{"compound": "NiGaSi2O6", "space_group": "R3", "method": "TM", "net magnetization [μ_B/atom]": 0.1}